A Zn vacancy in mercury zinc selenide (HgZnSe2) (space group Pna2_1) (at the defect's most favorable μ limit) was studied in r²SCAN+rVV10 with HSE06 band edges, where its defect formation energy ΔH_D,q (q = -2, E_F = E_V) equals 2.26 eV.